DFT results

| Formula | Space group | Case | Theory | Remark | Result |
|---|---|---|---|---|---|
| Mg₄AuTl | I422 | - | AM05+SOC | doubtful: it includes the strain energy of another functional's geometry | ΔEf -0.16 eV atom⁻¹ |
| BaIrRhO₆ | P312 | uniaxial strain ε = +0.5% along [0001] | DFT (PBEsol) | without LO-TO splitting | ω_max(Γ) 678 1/cm |